one F atom on free-standing graphene with a single C vacancy whose 3 rim atoms are replaced by N, in the landing configuration by r2SCAN+rVV10 => harmonic wavenumber of the guest with the sheet held still (highest mode) 555 cm-1, harmonic wavenumber of the guest with the sheet held still (2nd highest mode) 245 cm-1, harmonic wavenumber of the guest with the sheet held still (3rd highest mode) 232 cm-1